Calculated properties

Formula & System & Method & Remark & Result \\
\hline
in-layer C interstitial in free-standing InSe monolayer & - & r²SCAN+rVV10 with spin–orbit coupling & such values missed their lab check & (2+/1+) level relative to the valence band maximum -0.75 eV; (2+/1+) level's depth below the conduction band minimum 2.80 eV; (+2/+1) charge transition level relative to the vacuum level -6.99 eV; (1−/2−) level relative to the valence band maximum 2.31 eV; (1−/2−) level's depth below the conduction band minimum -0.26 eV; (-1/-2) charge transition level relative to the vacuum level -3.93 eV \\
bare GaN(10-10) & recoil ejection of N from the surface, kick 50° from the outward normal at a random open azimuth to the N atom, which has 3 N-Ga bonds to the surface and is outermost, 0.99 nm² cell at 0 K & HSE06 on r²SCAN geometries & not checked against measurements & energy cost of removing a neutral nitrogen atom with all atomic positions fixed 6.98 eV \\
SiH₂(GeH₃)-GeH₃ + OH⁻ + N(CH₃)₄⁺ reaction (aqueous, Si-Ge cleavage, SiGe cluster model) & associative route in 1 M pre-associated etchant with 3 extra explicit solvent waters & ωB97M-V/SMD//B3LYP-D4 & this method missed its lab check & relative electronic energy of the pre-reactive complex (separated reactants set to zero) -28.5 kJ/mol; ΔE_elec of the first intermediate (adduct) vs. separated reactants -46.6 kJ/mol; electronic energy of the second intermediate (bond cleaved, new group on the central atom) relative to the separated reactants -53.9 kJ/mol; electronic energy ΔE of the third TS (transfer of H) measured from the isolated reactants -30.9 kJ/mol; product complex (PC) electronic energy relative to infinitely separated reactants -111.7 kJ/mol \\
reduced-density amorphous InGaZnO₄ (ρ = 4.75 g cm⁻³) & Zn atom (bonded to 4 O; 3.90 Å from the defect) at interstitial H (charge -1; as a hydroxyl; nearest metals Ga at 2.5 Å, Zn at 2.7 Å, In at 2.8 Å, In at 3.1 Å and In at 3.1 Å) & HSE06 on r²SCAN geometries & such values missed their lab check; a learned potential made the glass; metals trap two of the electrons, and in HSE06 such forms are almost never as stable as charge +1; includes a lasting rearrangement of the glass & ⁶⁷Zn NMR quadrupolar coupling parameter C_Q 41.6 MHz \\
polar orthorhombic (Pca21) Hf0.5Zr0.5O2 with Sc on 6.25% of the cation sites and compensating vacancies on 1.56% of the O sites & (001) film at +1% biaxial strain, one quasi-random Hf15Zr15Sc2O63 cell, uniform polarization reversal with the polar and spacer layers swapping roles & r²SCAN+rVV10 & - & mean anion displacement relative to the cations 0.522 Å; effective charge of an anion over its travel -1.92 e \\
reactant complex of the gas-phase protolysis Rh(Me-amd)(CO)2 + HI → RhI(CO)2 + HMe-amd & singlet; HMe-amd: N,N'-dimethylacetamidine, Me-amd: N,N'-dimethylacetamidinate & ωB97X-D3(BJ) & - & entropy difference ΔS vs. free reactants (298 K, 1 bar) -151.2 J/(mol K); Rh–H bond length (additional bond between the reactants) 1.92 Å; Rh-H MBO (additional reactant–reactant bond) 0.17; net charge of the first reactant fragment from Hirshfeld population analysis 0.14 e \\
W at the Σ11 (113)[1-10] symmetric tilt grain boundary in fcc Rh & substituting for Rh 1.3 Å from the boundary plane, one solute atom per 0.84 nm² & DFT-r2SCAN & this method missed its lab check & E_seg relative to a substitutional site in bulk Rh (negative if bound) 0.01 eV \\
SiBrI₃ adsorbed on the Si-terminated C54 TiSi₂(111) surface & - & rev-vdW-DF2 & - & shortest I–Ti bond length between adsorbate and surface 3.06 Å; intra-adsorbate Br–Si bond length 2.23 Å; longest Si-I bond length in the adsorbate 2.56 Å \\